Within DFT-r2SCAN, Ba2Ir2Al7Tl in P2/m, monoclinic is found to have a formation enthalpy of -0.46 eV/atom. Within PBEsol+D3(BJ), SrCaZnP2 in Cmc21 (remark: doubtful: it includes the strain energy of another functional's geometry) is found to have a formation enthalpy of -1.02 eV/atom. CdPbO3 in R-3 was studied in SevenNet-0 (machine-learned potential), where its formation enthalpy equals -0.99 eV/atom. Within DFT-r2SCAN, LiCrO2 in C2/m, monoclinic (remark: doubtful: it includes the strain energy of another functional's geometry) is found to have a formation enthalpy of -2.45 eV/atom. Within PET-OMat-S (machine-learned potential), SnHg3Se4 in I4/mmm is found to have a formation enthalpy of -0.16 eV/atom. Within DFT-r2SCAN, SrPtSi3 in I4mm is found to have a formation enthalpy of -0.69 eV/atom. Nb5VCoAu in Pmm2, orthorhombic was studied in DFT-HSE06 (remark: doubtful: it includes the strain energy of another functional's geometry), where its formation enthalpy equals 0.05 eV/atom. Within rVV10, C10H4Cl2N4Se4 in P21/c, monoclinic is found to have a formation enthalpy of 0.10 eV/atom. Mn5CuGa4 in P4/mmm, tetragonal was studied in PET-OMat-S (machine-learned potential), where its formation enthalpy equals -0.04 eV/atom. Within revTPSS, VRuFe2 in P4/mmm, tetragonal (remark: doubtful) is found to have a formation enthalpy of -0.05 eV/atom. Within DFT-PBEsol, CoNiAs in P4/nmm, tetragonal is found to have a formation enthalpy of -0.30 eV/atom. MgY5Mn3Ni3 in Imm2, orthorhombic was studied in optPBE-vdW (remark: doubtful: it includes the strain energy of another functional's geometry), where its formation enthalpy equals -0.01 eV/atom.